At the r2SCAN level, Na3NiAu2Bi3 (space group P-62m) (slab: large) (remark: −0.44 eV on another face) shows a r2SCAN-calculated adsorption energy E_ads for CO of -1.40 eV.
According to r2SCAN, AlIrTa2O8(010) surface (space group Cmm2) has a r2SCAN-calculated adsorption energy E_ads for CO of -0.79 eV.
At the r2SCAN level, KIr2Si2(001) surface (space group I4/mmm) (slab: large) shows a r2SCAN-calculated adsorption energy E_ads for CO of -0.40 eV.
According to r2SCAN, Magnéli phase V5O9(10-2) surface has a r2SCAN-calculated adsorption energy E_ads for CO of -1.08 eV.
According to r2SCAN, ScHf4TaO12 (space group Cmm2) has a r2SCAN-calculated adsorption energy E_ads for CO of -0.64 eV.
According to r2SCAN, V6O13(001) surface (space group C2/m) (slab: large) has a r2SCAN-calculated adsorption energy E_ads for CO of -0.17 eV.
According to r2SCAN, the (10-10) surface of NiZn3 (space group P63/mmc) has a r2SCAN-calculated adsorption energy E_ads for CO of -1.08 eV.
At the r2SCAN level, InNb2O5(001) surface (space group Pnma) (slab: large) shows a r2SCAN-calculated adsorption energy E_ads for CO of -0.15 eV.
According to r2SCAN, the (001) surface of ZrSiSe (space group P4/nmm) (slab: large) has a r2SCAN-calculated adsorption energy E_ads for CO of -0.34 eV.
According to r2SCAN, the (0001) surface of Hf3P2N2 (space group R-3m) (slab: large) has a r2SCAN-calculated adsorption energy E_ads for CO of -0.53 eV.
At the r2SCAN level, Lu2Hf3ZrC3N3(001) surface (space group Pmma) (slab: large) shows a r2SCAN-calculated adsorption energy E_ads for CO of -1.02 eV.
According to r2SCAN, ordered NiGa0.5Al0.5(110) surface (space group Fm-3m) has a r2SCAN-calculated adsorption energy E_ads for CO of -1.25 eV.
According to r2SCAN, In9Sn7PTe15(02-21) surface (space group R-3m) has a r2SCAN-calculated adsorption energy E_ads for CO of -0.32 eV.
According to r2SCAN, Ni4Ga2Ge5 (space group R-3m) (slab: large) has a r2SCAN-calculated adsorption energy E_ads for CO of -1.14 eV and a ΔE(H*) − ΔE(CO*) computed with r2SCAN of 0.87 eV.
According to r2SCAN, NaYSiO4(010) surface (space group Pnma) has a r2SCAN-calculated adsorption energy E_ads for CO of -0.52 eV, a r2SCAN-calculated adsorption energy E_ads for H2O of -1.44 eV and a r2SCAN adsorption energy difference (CO minus H2O) of 0.92 eV.
At the r2SCAN level, Cu2ReCl6(0001) surface (space group R-3) (slab: large) shows a r2SCAN-calculated adsorption energy E_ads for CO of -0.77 eV.
According to r2SCAN, Magnéli phase V8O15(10-4) surface has a r2SCAN-calculated adsorption energy E_ads for CO of -1.08 eV.
At the r2SCAN level, YNb4S8(0001) surface (space group P6_3/mmc) shows a r2SCAN-calculated adsorption energy E_ads for CO of -0.69 eV.
According to r2SCAN, MgBeF4(112) surface (space group Cmcm) has a r2SCAN-calculated adsorption energy E_ads for CO of -0.34 eV.
At the r2SCAN level, Li3Hf6N8(0001) surface (space group P-3m1) (slab: large) shows a r2SCAN-calculated adsorption energy E_ads for CO of -0.38 eV.
According to r2SCAN, Sn2SbTe(0001) surface (space group R-3m) has a r2SCAN-calculated adsorption energy E_ads for CO of -0.01 eV, a r2SCAN-calculated adsorption energy E_ads for COOH of 0.42 eV and a r2SCAN adsorption energy difference (CO minus COOH) of -0.44 eV.
At the r2SCAN level, the (100) surface of Sr5LaV2O7N3 (space group P21) shows a r2SCAN-calculated adsorption energy E_ads for CO of -1.13 eV, a r2SCAN-calculated adsorption energy E_ads for H2O of -1.17 eV and a r2SCAN adsorption energy difference (CO minus H2O) of 0.03 eV.
According to r2SCAN, Ta2CdC(0001) surface (space group P-3m1) (slab: large) has a r2SCAN-calculated adsorption energy E_ads for CO of -0.06 eV.
At the r2SCAN level, MgPt3Al4(0001) surface (space group R-3m) (slab: large) shows a r2SCAN-calculated adsorption energy E_ads for CO of -0.94 eV.
According to r2SCAN, the (110) surface of PdAuPbP2 (space group Cmcm) (slab: large) has a r2SCAN-calculated adsorption energy E_ads for CO of -0.58 eV.